rhombohedral CdMgTe₂ (#160) was studied in PW91, where its ΔH_f equals -0.65 eV atom⁻¹.
rhombohedral MgZn₃HfO₆ (#160) was studied in SevenNet-l3i5 (machine-learned potential), where its ΔH_f equals -2.16 eV atom⁻¹.
Within DFT-LDA, Au2AgSn (P-6m2) is found to have a ΔH_f of -0.01 eV atom⁻¹.
Within r²SCAN, TiZrCN (R3m) is found to have a ΔH_f of -1.51 eV atom⁻¹.
Ti4Co5Ni (P4/mmm) was studied in MACE-MPA-0 (machine-learned potential), where its ΔH_f equals -0.31 eV atom⁻¹.
Within GGA-PBE, tetragonal Sn₂LaNbO₆ (#123) is found to have a ΔH_f of -1.80 eV atom⁻¹.
trigonal Zn₂SSe (#156) was studied in GGA-PBEsol, where its ΔH_f equals -0.73 eV atom⁻¹.
monoclinic FeCoPd₂B₄ (#6) was studied in r²SCAN (remark: doubtful: it includes the strain energy of another functional's geometry), where its ΔH_f equals -0.09 eV atom⁻¹.